Computed values

crystal & system & functional & remark & shortest Pd-Pd distance within the cluster [Å] & shortest distance to a surface N atom [Å] & net Bader charge on the cluster [e] & net Hirshfeld spin moment on the cluster [μB] & adhesion energy against the free cluster frozen in this shape (positive if bound) [eV] \\
\hline
4-atom Pd cluster on the β-Si$_{3}$N$_{4}$(10$\bar{1}$0) surface terminated by 4.5 NH$_{2}$ and 4.5 NH per nm² & minimum-energy surface-parallel geometry & r2SCAN+rVV10 & the flat form isn't level & 2.49 & 2.17 & -0.28 & 1.9 & 3.56 \\